crystal  case  method  remark  Y 3d5/2 CLS relative to the substrate component [eV]
clean bixbyite Y2O3(111) surface  surface Y atom (bonded to 5 O, and to 2 O of the adsorbate; 1.1 Å below the adsorbate-free surface's top heavy atom) beside reacted hexafluoroacetylacetone (enol) (split into C5HF6O2 (on Y) and H (on O)), coverage 0.52 per nm²  HSE06 ΔSCF on r2SCAN+rVV10 geometries  its lab check passed, but had no case like this; other products may be lower; less sure for a transition metal in a compound  0.33